Computed values

Compound; Space group; Functional; ρ × λ (worst axis) [×10⁻¹⁶ Ω m²]
iron tungsten nitride FeWN2; P63/mmc; DFT (r2SCAN); 467